{"compound": "V2RhC", "space_group": "P63/mmc, No. 194", "method": "DFT (PBEsol)", "calculated band gap [eV]": 0.00}
{"compound": "Y5Sc3As8", "space_group": "R-3m", "method": "r2SCAN meta-GGA", "calculated gap between filled and empty levels [eV]": 0.000}
{"compound": "InGaAl2S6", "space_group": "C2/c, No. 15", "system": "neutral vacant In site, 40-atom cell, from the pure elements", "method": "HSE06 hybrid DFT", "remark": "doubtful: it includes the strain energy of another functional's geometry", "formation energy [eV]": 4.98}
{"compound": "YScIrZn", "space_group": "F-43m, No. 216", "method": "PET-OMAD-S (machine-learned potential)", "lowest optical phonon at the zone centre (negative if imaginary) [cm⁻¹]": 89.78}
{"compound": "VFe4Al3", "space_group": "P4/mmm, No. 123", "method": "r2SCAN meta-GGA", "lattice constant a [Å]": 2.838, "lattice constant c [Å]": 11.46}
{"compound": "Ru4PdSi5", "space_group": "P4/mmm, No. 123", "system": "(101) surface plane, 11.4 Å film", "method": "HSE06 hybrid DFT", "work function [eV]": 4.58}
{"compound": "Cu2CrS4", "space_group": "P-42m, No. 111", "system": "2D sheet, 3 layers", "method": "r2SCAN+rVV10", "electron affinity [eV]": 5.18}
{"compound": "La3Pd4Ga4", "space_group": "Immm, No. 71", "method": "mBEEF", "calculated band gap [eV]": 0.00}
{"compound": "Na2TlAs", "space_group": "P21/m", "method": "HSE06 hybrid DFT", "volume [Å³ per atom]": 26.5}
{"compound": "M'-type LuTaO4", "system": "substitutional Y impurity at the Lu site, 1 in 4", "method": "r2SCAN meta-GGA", "lattice constant a [Å]": 5.069, "lattice constant b [Å]": 5.432, "lattice constant c [Å]": 5.252, "mean distance from the doped site to its 8 nearest neighbours [Å]": 2.363, "change in volume per atom [%]": 0.731}
{"compound": "RbCuTe3", "space_group": "C2/c, No. 15", "system": "substitutional Zn impurity at the Cu site, 1 in 6", "method": "rev-vdW-DF2", "remark": "doubtful: it includes the strain energy of another functional's geometry", "substitution energy [eV]": -0.40}
{"compound": "Hf3C2Si", "space_group": "P63/mmc, No. 194", "system": "substitutional Mo impurity at the Hf site (3-fold site), 1 in 18", "method": "DFT (PBEsol)", "substitution energy [eV]": 1.38}